Computed values

trigonal ordered SnS0.5Te1.5 (P-3m1) by DFT-r2SCAN (remark: doubtful: it includes the strain energy of another functional's geometry) → formation energy -0.04 eV per atom
WPt5 (P-62m) by DFT (LDA) (remark: doubtful: it includes the strain energy of another functional's geometry) → formation energy -0.20 eV per atom